Calculations on CuGeSbTe (R3m) with r2SCAN meta-GGA yield a N(E) within ~0.2 eV of EF of 0.178 states/eV per atom and a mean Fermi speed of 5.013 10⁵ m/s.

Calculations on Ni2VSi2 (I4/mmm) (keeping the TaNi2Si2 lattice) with DFT (PBEsol) yield a N(E) within ~0.2 eV of EF of 0.688 states/eV per atom, a spin polarization ratio near the Fermi energy of -15.81 % and a maximum atom-resolved spin moment of 0.749 μB.

Calculations on ZrRh2Zn (Fm-3m) with HSE06 hybrid DFT yield a N(E) within ~0.2 eV of EF of 0.135 states/eV per atom.

Calculations on AgSn2Te3 (Immm) (+3% uniaxial strain along [010]) with r2SCAN meta-GGA yield a N(E) within ~0.2 eV of EF of 0.379 states/eV per atom, a strain energy per atom of 6.974 meV per atom and a σ (uniaxial, tension positive) of 2.360 GPa.